crystal; space group; system; theory; remark; result
InCuAgY; F4̄3m; keeping the ScAgCuIn lattice; HISS+SOC; -; "density of states within about 0.2 eV of the Fermi level 0.222 states/eV per atom; mean Fermi velocity 9.409 10⁵ m/s"
In₃Cu₂; P3̄m1; keeping the Ni₂In₃ lattice; PET-OMat-S (machine-learned potential); without LO-TO splitting; highest zone-center phonon frequency 209 cm-1
IrCoTi₂Zr₂Si₄; C222; -; PBEsol+DMFT; -; "largest lasting moment of a d shell in the paramagnet 0.392 μB; largest instantaneous moment of a d shell 1.628 μB; mass enhancement of the quasiparticles 1.287"
Pb₂ZnBeP₂As₂; P1; -; GGA-PBEsol; -; density of states within about 0.2 eV of the Fermi level 0.046 states/eV per atom
K2CsOBr; P4/mmm; -; AM05; -; calculated smallest direct gap 0.602 eV
InGa3S2Se4; P1; -; DFT-LDA; doubtful: it includes the strain energy of another functional's geometry; energy of mixing from Ga2SSe2 and In2SSe2 in the Imm2 structure 2.669 meV/atom
MgY3S; Pm-3m; -; SCAN+rVV10; -; density of states within about 0.2 eV of the Fermi level 0.679 states/eV per atom
VBaN₃; Cmcm; -; PET-MAD-S 1.6 (machine-learned potential); -; formation energy -1.0 eV/atom
Pt₃Y₂Si; R3̄m; -; GGA-PBEsol; -; phonon-limited resistivity at 300 K 18 μΩ cm
Sc4InYN6; C2/m; -; GGA-PBEsol; -; bulk modulus 196 GPa
Mo₅W₂Ta; I4/mmm; -; LDA+SOC; -; calculated band gap 0.0 eV
SnMnBr₆; R3̄; -; PET-OMat-S (machine-learned potential); -; formation energy -0.8 eV/atom
chalcopyrite cadmium tin arsenide; -; -; PET-OMat-S (machine-learned potential); without LO-TO splitting; highest zone-center phonon frequency 211 cm-1
LiNaK₂SSe; Pmm2; (100) plane strained biaxially by +1%; r2SCAN+D3(BJ); -; volume 25 Å³/atom
MnVTaTi₂; Fmm2; -; GGA-PBEsol; -; "density of states within about 0.4 eV of the Fermi level 1.530 states/eV per atom; spin polarisation near the Fermi level -2.17 %; highest zone-centre vibration of the computed cell 297.5 cm⁻¹; largest spin moment on one atom 0.137 μB"
rubidium tetrabromozincate; I4/mmm; -; GW (G0W0@HSE06); -; calculated smallest direct gap 5.344 eV
SnSi₆C; Pm; -; WC; -; volume 18 Å³/atom
CaBaGeS₄; P2₁/m; -; r2SCAN+D3(BJ)-ATM; -; "mean electronic relative permittivity 4.738; long-wavelength refractive index (mean over directions) 2.177"
AlGaInN₃; P3m1; P = 2.5 GPa; r²SCAN; -; "lattice constant a 3.247 Å; lattice constant c 8.049 Å; density 5.728 g/cm³; mean distance to the nearest neighbour 1.933 Å; shortest distance from In to its first shell of neighbours 2.078 Å; longest distance from In to its first shell of neighbours 2.175 Å"
NiPt₂Ti; P4/mmm; -; optPBE-vdW; -; formation energy -0.8 eV/atom
Ir4P4Te3S; R3; +3% biaxial strain in the (0001) plane; r2SCAN+D3(BJ); -; "energy relative to the unstrained cell 28.33 meV/atom; mean in-plane stress, positive in tension 8.178 GPa"
NiZnK₄Se₄; C2/m; -; SevenNet-l3i5 (machine-learned potential); -; volume 28 Å³/atom
2H-tantalum(IV) sulfide; P6₃/mmc; (0001) plane strained biaxially by +1.5%; rVV10; -; lowest optical phonon at the zone centre (negative if imaginary) 25.53 cm⁻¹
Sn₂LiNaF₆; R3; -; GGA-PBEsol; -; "hole mass (harmonic mean over directions) 2.691 m_e; shear modulus (Hill average) 7.01 GPa; Young's modulus (Hill average) 18.57 GPa; elastic constant C11 41.35 GPa; elastic constant C12 25.61 GPa"